Simulation summary

HSE predicts that chalcopyrite AgInS2 (space group I-42d) has a calculated VBM–CBM gap of 1.55 eV. Experiment gives it a band gap of 1.9 eV (chalcopyrite, direct, at unspecified low temperature, electroreflectance).
TPSSh predicts that tetragonal ordered CaMo0.5W0.5O4 (space group #82) ((1,1) superlattice) has a calculated VBM–CBM gap of 4.60 eV.
r²SCAN predicts that K2RuI6 (space group Fm-3m) has a calculated VBM–CBM gap of 0.00 eV.
HSE predicts that orthorhombic ordered Mg0.5Cd0.5At2 (space group #17) ((4,4) superlattice) has a calculated VBM–CBM gap of 2.87 eV.
HSE gives monoclinic Ta6FeRu (space group #12) ((2,2) superlattice) a calculated VBM–CBM gap of 0.00 eV.
r²SCAN predicts that tetragonal Sr2Pt6BC (space group #99) ((2,2) superlattice) has a calculated VBM–CBM gap of 0.00 eV.
r²SCAN gives V2CSn MAX phase (space group P63/mmc) a calculated VBM–CBM gap of 0.00 eV.
TPSS predicts that trigonal NbMoCN (space group #164) ((2,2) superlattice) has a calculated VBM–CBM gap of 0.00 eV.